First-principles data

SrO4 [P2/m, #10]
functional: r2SCAN+D3(BJ)
remark: without LO-TO splitting
top optical phonon: 1407 cm⁻¹

CuAg7 [Fmmm, #69]
functional: EAM (force field)
remark: without LO-TO splitting
top optical phonon: 183 cm⁻¹

NiAgY [Imma, #74]
functional: HSE06
remark: doubtful: it relaxed to a cell whose proportions differ from the given one's by over 8%; without LO-TO splitting
top optical phonon: 233 cm⁻¹

Sb2S2Se [R-3m], at 4.5 GPa
functional: CHGNet 0.3.0+D3(BJ) (machine-learned potential)
remark: doubtful: it relaxed to a cell whose proportions differ from the given one's by over 8%; without LO-TO splitting
top optical phonon: 418 cm⁻¹

AuTi3N [Pm-3m, #221], under biaxial strain of +1% in the (001) plane
functional: HSE06
remark: without LO-TO splitting
top optical phonon: 693 cm⁻¹

Ni2Cr [Cmcm, #63]
functional: r2SCAN
remark: without LO-TO splitting
top optical phonon: 318 cm⁻¹

BiMnLaO6 [P312, #149]
functional: PET-OMat-S (machine-learned potential)
remark: not the ground state; without LO-TO splitting
top optical phonon: 600 cm⁻¹

AlGa2N3 [I-4m2, #119], uniaxially strained by +1.6% along [110]
functional: PBEsol
remark: without LO-TO splitting
top optical phonon: 725 cm⁻¹

Hf3GeO8 [Pmmm, #47]
functional: PBEsol
remark: without LO-TO splitting
top optical phonon: 841 cm⁻¹

LaPd2Sb [R-3m]
functional: PET-OMAD-S (machine-learned potential)
remark: without LO-TO splitting
top optical phonon: 170 cm⁻¹

Ti2Se3 [R-3c, #167]
functional: HSE06
remark: without LO-TO splitting
top optical phonon: 371 cm⁻¹

GeN3Cl [P21/m], on the lattice of PbN3Cl
functional: r2SCAN
remark: without LO-TO splitting
top optical phonon: 2137 cm⁻¹